First-principles data

Within rev-vdW-DF2, AlBr2Cl adsorbed on Al-terminated D023-ZrAl3(110) (remark: this method missed its lab check) is found to have an adsorption energy (negative if bound) of -2.33 eV and a formation energy (against Al(s), HBr(g), HCl(g) and H2(g)) of -5.32 eV.